DFT results

formula, case, theory, remark, result
a-Ga-Zn-O (cation ratio Ga:Zn = 1:1), "Zn atom (bonded to 4 O; 4.00 Å from the defect) at interstitial H (charge -1; as H on metal; nearest metals Ga at 1.6 Å, Zn at 2.1 Å, Ga at 2.9 Å, Zn at 3.0 Å and Zn at 3.3 Å)", DFT-r2SCAN, such values missed their lab check; a learned potential made the glass; usually not the lowest form at this charge, ⁶⁷Zn quadrupole coupling C_Q (eQV_zz/h) 7.5 MHz; asymmetry parameter η of the electric field gradient tensor 0.89
amorphous indium gallium zinc oxide with an atomic ratio of In:Ga:Zn = 1:2:1, "Ga atom (bonded to 4 O; 3.49 Å from the defect) at an O vacancy with two H 2.2 and 4.7 Å away (charge +2; as one H on metal and a hydroxyl; the missing O was bonded to 2 In, 1 Ga and 1 Zn; the metals nearest to the vacant site are Zn at 2.0 Å, Ga at 2.1 Å, In at 2.5 Å, In at 2.9 Å and Ga at 3.2 Å)", DFT-r2SCAN, such values missed their lab check; a learned potential made the glass, C_Q(⁷¹Ga) 12.8 MHz; asymmetry parameter η of the electric field gradient tensor 0.75